DFT results

p(2×2) asymmetric-dimer phase of clean Si₀.₅Ge₀.₅(100), O atom (bonded to O, and to Ge of the surface) of intact adsorbed O2, θ = 0.82 nm⁻² / r²SCAN+rVV10 (remark: one random arrangement of the alloy; at best metastable, as a reacted form is lower) / d(O–O): 1.49 Å / adsorbate–substrate bond distance d(O–Ge): 1.88 Å / Δz above the uppermost heavy atom of the adsorbate-free surface: 1.2 Å
clean (111) surface of platinum, F atom (in ClF; bonded to Cl) of reacted ClF3 (split into ClF (on Pt) and 2 × F (on Pt)), θ = 0.94 nm⁻² / PBEsol ΔSCF on r²SCAN+rVV10 geometries (remark: its lab check passed, but had no case like this; other products may be lower) / EB(F 1s) (EF = 0, calibrated to one experimental line): 683.16 eV
substitutional Ge on an Si site near the amorphous SiO₂/amorphous InGaZnO₄ interface, a-SiO₂ side, 0.9 Å from interface 2, site with 4 O nearest neighbors / HSE06 (remark: one site in one model) / net spin moment of the cell at charge 0: 0.00 μB / shortest interatomic distance from the Ge atom to a bonded neighbour, O, charge state 0: 1.737 Å / atomic charge of Ge in the intrinsic atomic orbital basis, charge state 0: 1.68 e
Int2 of Zr-O bond breaking in Zr(OH)F₂-OZr(OH)₃ by H₂O₂ in aqueous solution (cluster model of ZrO₂, O-O bond of the reagent kept), 3 further explicit waters, etchant at 1 mol/L, a path on which the metal first binds the new group; at this point: with the bond whole and a new group other than water on the metal / B3LYP-D4/C-PCM / distance between the central Zr and the leaving O: 2.013 Å